When crystalline Ti3TaC4 on amorphous ZrO2 is calculated with r2SCAN with HSE06 band edges (remark: a learned potential made the glass; doubtful), the φ_Bp is 3.594 eV.
When crystalline Ta3NbN4 deposited on HfO2, with 2 O/nm² at the interface is calculated with r2SCAN with HSE06 band edges (remark: a learned potential made the glass; doubtful), the φ_Bp is 3.828 eV.
When the Sm0.9Si0.1O1.55/4H-SiC insulator-semiconductor interface is calculated with r2SCAN with hybrid band edges (remark: a learned potential made the glass; 4f levels left out), the valence band lineup (semiconductor measured from the insulator) is 2.089 eV.
We ran r2SCAN with hybrid band edges on the Hf0.5Sc0.5O1.27N0.32/GaN insulator-semiconductor interface (remark: a learned potential made the glass) and found that its valence band lineup (semiconductor measured from the insulator) is 0.421 eV.
We ran r2SCAN with HSE06 band edges on crystalline Hf3Nb on amorphous ZrO2 with 7 O/nm² between them (remark: a learned potential made the glass; doubtful) and found that its φ_Bp is 4.372 eV.
We ran r2SCAN+rVV10 with HSE06 band edges on 1L-PbI2 in contact with Mo(111) (remark: this method failed a lab check: a barrier's change between two contacts, against spectra) and found that its φ_Bp is 2.849 eV.
We ran r2SCAN with hybrid band edges on amorphous P1O2.14N0.24 on 4H-SiC (remark: a learned potential made the glass) and found that its valence band lineup (semiconductor measured from the insulator) is 1.253 eV.
When SnZr deposited on ZrO2 is calculated with r2SCAN with HSE06 band edges (remark: a learned potential made the glass; doubtful), the φ_Bp is 4.076 eV.
When amorphous Y2Zr2O7 on GaN is calculated with r2SCAN with hybrid band edges (remark: a learned potential made the glass), the valence band lineup (semiconductor measured from the insulator) is 1.178 eV.
When crystalline NbTiN2 deposited on ZrO2, with 7 O/nm² at the interface is calculated with r2SCAN with HSE06 band edges (remark: a learned potential made the glass; doubtful), the φ_Bp is 3.033 eV.
We ran r2SCAN with HSE06 band edges on Rh deposited on HfSiO4 (remark: a learned potential made the glass; doubtful) and found that its φ_Bp is 3.692 eV.
When CaTi deposited on ZrO2 is calculated with r2SCAN with HSE06 band edges (remark: a learned potential made the glass; doubtful), the φ_Bp is 4.346 eV.
We ran r2SCAN+rVV10 with HSE06 band edges on 1L-PbI2 in contact with PtTe2 (remark: this method failed a lab check: a barrier's change between two contacts, against spectra) and found that its φ_Bp is 2.438 eV.
We ran r2SCAN with HSE06 band edges on Pd3Os deposited on SiO2 (remark: a learned potential made the glass; doubtful) and found that its φ_Bp is 4.626 eV.
When crystalline Nb3Ru on amorphous Al2O3 is calculated with r2SCAN with HSE06 band edges (remark: a learned potential made the glass; doubtful), the φ_Bp is 4.349 eV.
When Os deposited on HfO2 is calculated with r2SCAN with HSE06 band edges (remark: a learned potential made the glass; doubtful), the φ_Bp is 3.468 eV.
When Pb on amorphous HfSiO4 is calculated with r2SCAN with HSE06 band edges (remark: a learned potential made the glass; doubtful), the φ_Bp is 4.565 eV.
We ran r2SCAN with hybrid band edges on the Mg0.8Nd0.2O1.1/GaN insulator-semiconductor interface (remark: a learned potential made the glass; 4f levels left out) and found that its valence band lineup (semiconductor measured from the insulator) is 1.503 eV.
When Fe3Bi on amorphous Al2O3 is calculated with r2SCAN with HSE06 band edges (remark: a learned potential made the glass; doubtful), the φ_Bp is 3.95 eV.
We ran r2SCAN with hybrid band edges on amorphous Ti0.9Ga0.1O1.95 on GaN (remark: a learned potential made the glass) and found that its valence band lineup (semiconductor measured from the insulator) is 0.884 eV.
When crystalline Au deposited on HfO2, with 7 O/nm² at the interface is calculated with r2SCAN with HSE06 band edges (remark: a learned potential made the glass; doubtful), the φ_Bp is 1.127 eV.
We ran r2SCAN with HSE06 band edges on Tl3Lu deposited on HfSiO4 (remark: a learned potential made the glass; doubtful) and found that its φ_Bp is 4.98 eV.
We ran r2SCAN with HSE06 band edges on Ni3Be deposited on Al2O3 (remark: a learned potential made the glass; doubtful) and found that its φ_Bp is 3.889 eV.
When BiSi deposited on HfO2 is calculated with r2SCAN with HSE06 band edges (remark: a learned potential made the glass; doubtful), the φ_Bp is 3.681 eV.
When the Si0.7Nb0.3O1.84N0.2/4H-SiC insulator-semiconductor interface is calculated with r2SCAN with hybrid band edges (remark: a learned potential made the glass), the valence band lineup (semiconductor measured from the insulator) is 2.217 eV.
We ran r2SCAN with hybrid band edges on the Ti0.8Sc0.2O1.9/4H-SiC insulator-semiconductor interface (remark: a learned potential made the glass) and found that its valence band lineup (semiconductor measured from the insulator) is 1.924 eV.
We ran r2SCAN with HSE06 band edges on crystalline NbTaN2 deposited on HfO2 (remark: a learned potential made the glass; doubtful) and found that its φ_Bp is 4.262 eV.
When amorphous LaPO4 on GaN is calculated with r2SCAN with hybrid band edges (remark: a learned potential made the glass), the valence band lineup (semiconductor measured from the insulator) is 1.056 eV.
We ran r2SCAN with HSE06 band edges on crystalline Hf3MoN4 deposited on HfO2, with 4.5 O/nm² at the interface (remark: a learned potential made the glass; doubtful) and found that its φ_Bp is 3.654 eV.